Formula  Space group  Theory  Formation energy [eV/atom]
Al8P7As  R3m, #160  DFT-PBE  -0.61